DFT results

formula; system; theory; remark; ⁶⁷Zn quadrupolar coupling constant C_Q [MHz]
InGaZnO4 (amorphous, low density, 4.75 g/cm³); "Zn atom (bonded to 4 O; 3.53 Å from the defect) at an O vacancy holding two H (charge +2; as one H on metal and a hydroxyl; the missing O was bonded to 1 In, 1 Ga and 1 Zn; nearest metals Ga at 1.8 Å, In at 2.1 Å, Zn at 2.6 Å, Ga at 3.1 Å and Zn at 3.8 Å)"; LAK on r2SCAN geometries; "such values missed their lab check; a learned potential made the glass"; 28.2